Computed values

## fluorinated α-Al2O3(0001), with 15.3 F per nm², ligand transfer F* + SiCl(CH3)3 → Cl* + SiF(CH3)3, which hands Cl to a top Al atom (originally bonded to 3 O and 3 F), 1.37 nm² cell
ωB97M-V//r²SCAN+rVV10 results
remark: not checked against measurements
E_ads of the reactant prior to reaction (more negative = stronger binding): -0.35 eV
reaction energy ΔE = E(separated products) − E(separated reactants), lowest-energy surface structure found: 0.69 eV

## Si(100)-(2×1), with one H on each dimer atom, reaction Si-H* + AlMeCl2 → Si-AlCl2* + CH4 (ligand exchange on a hydrogen-ended surface), 1.18 nm² cell
HSE06-D3(BJ)//r²SCAN+rVV10 with a CCSD(T) cluster correction results
remark: not checked against measurements
E(pre-reaction complex) − E(surface) − E(gas-phase reactant): -0.71 eV
ΔE from infinitely separated reactants to infinitely separated products: -0.68 eV
energy change on going from infinitely separated reactants to surface-bound products, before any desorb: -0.84 eV
desorption energy E_des of the gaseous product: 0.16 eV

## α-cristobalite SiO2(101) surface with a single-silanol density of 4.9 nm⁻², reaction O-VO(OiPr)2* + H2O → O-VO(OH)(OiPr)* + iPrOH (co-reactant's ligand exchange; following O-H* + VO(OiPr)3 → O-VO(OiPr)2* + iPrOH; the grafted V is bonded to one O of the surface), 1.63 nm² cell
rev-vdW-DF2//r²SCAN+rVV10 results
remark: not checked against measurements; the reference surface relaxed to a lower form
adsorption energy before reaction, E(adsorbed) − E(separated): -0.66 eV
reaction energy after desorption of the gaseous product, relative to the separated reactants: 0.33 eV
reaction energy from separated reactants to separated products, best site found: 0.27 eV
reaction energy excluding product desorption (separated reactants to adsorbed products): -0.47 eV
E_des of the gaseous product: 0.80 eV

## bare HfO2(-111) in the monoclinic phase, reaction SiH3(NiPr2) → SiH3* + NiPr2* (dissociative adsorption), 1.31 nm² cell
rev-vdW-DF2//r²SCAN+rVV10 results
remark: not checked against measurements
E(pre-reaction complex) − E(surface) − E(gas-phase reactant): -1.14 eV
energy of reaction from isolated reactants to product: -1.10 eV
reaction energy from the separated reactants to the product, at the best site found: -1.33 eV